When a surface Al atom (bonded to 3 O, and to F of the adsorbate; 0.3 Å above the adsorbate-free surface's top heavy atom; one of 2 alike) beside the adsorbed product of the step MoF6 → MoF5* + F* on clean α-Al2O3(0001) slab (coverage 0.73 × 10¹⁴ cm⁻²) is calculated with PBEsol ΔSCF on r²SCAN+rVV10 geometries (remark: its lab check passed, but had no case like this; its calibration, in a metal, may not carry over; the product may have lower forms), the E_B(Al 2p3/2) (adsorbate-free surface E_vac = 0, calibrated to one experimental line) is 78.97 eV.